1. TiIrZn in P6<sub>3</sub>/mmc, (11-23) slab: r2SCAN meta-GGA surface energy σ 1.79 J m⁻²
2. Ni<sub>2</sub>TiSi in Fm-3m, (331) slab, no spin: r2SCAN meta-GGA surface energy σ 2.00 J m⁻²
3. Nb<sub>5</sub>B<sub>6</sub> in Cmmm, (101) slab: r2SCAN meta-GGA surface energy σ 3.04 J m⁻²
4. RuBe<sub>2</sub>Zn in P4/mmm, (111) slab: r2SCAN meta-GGA surface energy σ 1.85 J m⁻²
5. Li2Ag6Al in P42/mnm, (201) surface: r2SCAN meta-GGA surface energy σ 0.97 J m⁻²
6. Li2IrAl in F-43m, (111) surface: DFT (PBEsol) surface energy σ 1.13 J m⁻²
7. LaMg<sub>3</sub>Mn<sub>2</sub>O<sub>8</sub> in Amm2, (010) slab: r2SCAN meta-GGA (remark: perhaps lowered by a distortion) surface energy σ 1.44 J m⁻²
8. Mg<sub>2</sub>Ir<sub>5</sub>SiB<sub>2</sub> in P4/mbm, (310) slab: r2SCAN meta-GGA surface energy σ 2.34 J m⁻²
9. Lu3Cu3Ga8 in Immm, (123) surface: r2SCAN meta-GGA surface energy σ 1.16 J m⁻²
10. Zr2O in Pbcn, (121) surface: r2SCAN meta-GGA surface energy σ 1.74 J m⁻²
11. BaLa<sub>2</sub>O<sub>2</sub> in P-3m1, (01-13) slab: r2SCAN meta-GGA surface energy σ 0.48 J m⁻²
12. NaTaS<sub>2</sub> in P6<sub>3</sub>/mmc, (0001) slab: r2SCAN meta-GGA (remark: may be polar) surface energy σ 1.09 J m⁻²
13. GdNi<sub>4</sub>In in F-43m, (331) slab: r2SCAN meta-GGA surface energy σ 1.71 J m⁻²
14. TmCoGe in Pnma, (201) slab: r2SCAN meta-GGA surface energy σ 1.59 J m⁻²
15. Sc<sub>3</sub>Ge<sub>2</sub> in P4/mbm, (110) slab: r2SCAN meta-GGA surface energy σ 1.49 J m⁻²
16. D8m Mo<sub>5</sub>Si<sub>3</sub>, (110) slab: r2SCAN meta-GGA surface energy σ 2.47 J m⁻²
17. LaSnBi in Cmcm, (151) slab: r2SCAN+rVV10 surface energy σ 1.00 J m⁻²
18. Er3Si5 in P-62m, (21-30) surface: r2SCAN meta-GGA surface energy σ 1.14 J m⁻²
19. Cu6Ge in R-3m, (01-18) surface: r2SCAN meta-GGA surface energy σ 1.47 J m⁻²
20. Ca<sub>3</sub>CdTi<sub>8</sub>F<sub>40</sub> in Cm, (001) slab: r2SCAN meta-GGA (remark: perhaps lowered by a distortion) surface energy σ 0.27 J m⁻²
21. Zr<sub>2</sub>NiGe<sub>2</sub> in C2/m, (112) slab, no spin: DFT-LDA surface energy σ 2.09 J m⁻²
22. Er<sub>3</sub>CuAl<sub>3</sub>Sn<sub>2</sub> in P-62m, (11-21) slab: r2SCAN meta-GGA surface energy σ 1.11 J m⁻²
23. ordered K<sub>0.5</sub>Li<sub>1.5</sub>Al<sub>2</sub>Se<sub>3</sub> in C2/m, (001) slab: r2SCAN+rVV10 surface energy σ 0.45 J m⁻²
24. TaVC in P2<sub>1</sub>/m, (101) slab: r2SCAN meta-GGA surface energy σ 2.79 J m⁻²